Calculated properties

MoSeTe (P2_1/m, monoclinic) (biaxially strained by -1.6% in the (001) plane) was studied in PBE+D3(BJ), where its volume per atom equals 22.1 Å^3/atom. Within PBE, ordered PtGe0.25Si0.75 (Pm, monoclinic) is found to have a lattice constant a of 5.710 Å, a b of 3.660 Å, a lattice parameter c of 6.035 Å, a ρ of 12.34 g/cm³, an average nearest-neighbor distance ⟨dNN⟩ of 2.445 Å and a conventional-cell β of 90.20 deg.